At the EAM (force field) level, CoAg4Cu5 in P3m1, trigonal shows a lowest ω_opt(Γ) (< 0 if imaginary) of 23.76 1/cm. At the SevenNet-l3i5 (machine-learned potential) level, NbRuCo in P63/mmc, hexagonal shows a lowest ω_opt(Γ) (< 0 if imaginary) of 41.71 1/cm. According to optPBE-vdW, Mn2CoGe in P4/mmm, tetragonal has a lowest ω_opt(Γ) (< 0 if imaginary) of 174.0 1/cm. At the r²SCAN level, NaUSe4 in R-3m shows a lowest ω_opt(Γ) (< 0 if imaginary) of 47.31 1/cm. According to PET-OMAD-S (machine-learned potential), Zr3In2S6 in C2/m, monoclinic has a lowest ω_opt(Γ) (< 0 if imaginary) of 47.40 1/cm. At the MACE-MPA-0 (machine-learned potential) level, Ag2ZnSiO4 in C2/m, monoclinic shows a lowest ω_opt(Γ) (< 0 if imaginary) of 84.48 1/cm. According to EAM (force field), Ti5TaPt6 in Cmmm, orthorhombic has a lowest ω_opt(Γ) (< 0 if imaginary) of 61.04 1/cm. At the PBEsol level, ZnGaAlS4 in I-4, tetragonal (P = 0.5 GPa) shows a lowest ω_opt(Γ) (< 0 if imaginary) of 104.8 1/cm. According to HSE06, MgTaPt6 in P4/mmm, tetragonal has a lowest ω_opt(Γ) (< 0 if imaginary) of 93.58 1/cm. According to PET-MAD-S 1.6 (machine-learned potential), HfRh2Cu in P4/mmm, tetragonal has a lowest ω_opt(Γ) (< 0 if imaginary) of 119.0 1/cm. According to PBEsol, NbFeNi in Pma2, orthorhombic has a lowest ω_opt(Γ) (< 0 if imaginary) of 54.67 1/cm. According to HSE06, Al2B2NAs3 in Amm2, orthorhombic has a lowest ω_opt(Γ) (< 0 if imaginary) of -568.0 1/cm.